Simulation summary

Ba2Mn2Bi2O [P63/mmc], at 300 K by r2SCAN+rVV10 => cubic forces at classical thermal displacements percent of harmonic 21, four phonon percent of heat carrying phonons scattering 12, tunnelling percent of conductivity 3
Mg<sub>6</sub>ZnMnO<sub>8</sub> [P4/mmm, tetragonal], T = 300 K by r2SCAN+U => cubic forces at classical thermal displacements percent of harmonic 14, four phonon percent of heat carrying phonons scattering 7
Ga<sub>2</sub>TeS<sub>4</sub> [I4/m, tetragonal], T = 300 K by r2SCAN+rVV10 => cubic forces at classical thermal displacements percent of harmonic 16, four phonon percent of heat carrying phonons scattering 6, tunnelling percent of conductivity 2
X2-Lu2SiO5 [C2/c], at 600 K by r2SCAN meta-GGA => cubic forces at classical thermal displacements percent of harmonic 19, four phonon percent of heat carrying phonons scattering 14, tunnelling percent of conductivity 28